Computed values

DD-PBE0 on HSE06 geometries run on α-alumina in R-3c, #167, Rh interstitial (Rh_i), +1 charge state, S = 1, near-S6 symmetry finished: total net spin on aluminum atoms = -0.03 electrons, total net spin on oxygen atoms = 0.49 electrons, total net spin on rhodium atoms = 1.54 electrons
PBEsol on HSE06 geometries run on 2H-aluminum nitride, Ge–Mg complex (Ge_Al–Mg_Al), +1 charge state, S = 1/2, symmetry close to Cs finished: total net spin on aluminum atoms = 0.01 electrons, total net spin on germanium atoms = 0.00 electrons, total net spin on magnesium atoms = 0.02 electrons, total net spin on nitrogen atoms = 0.96 electrons
HSE06 run on ordered Hf0.5Zr0.5O2 in Pc, #7, Al–La complex (Al_Zr–La_Zr), ferroelectric orthorhombic phase with alternating (001) planes of Hf and Zr, q = -1, S = 1/2, near-C1 symmetry (remark: this charge is never the stable one) finished: total net spin on aluminum atoms = -0.01 electrons, total net spin on hafnium atoms = -0.01 electrons, total net spin on lanthanum atoms = 0.02 electrons, total net spin on oxygen atoms = 1.01 electrons, total net spin on zirconium atoms = -0.01 electrons
DD-PBE0 on HSE06 geometries run on cubic yttrium oxide, Al–Si complex (Al_Y–Si_Y), q = 0, S = 1/2, 6-fold and 6-fold coordinated Y sites with mean O–Y distances of 2.28 and 2.28 Å, approximate C1 symmetry (remark: this charge is never the stable one) finished: total net spin on aluminum atoms = 0.00 electrons, total net spin on oxygen atoms = 0.38 electrons, total net spin on silicon atoms = 0.01 electrons, total net spin on yttrium atoms = 0.62 electrons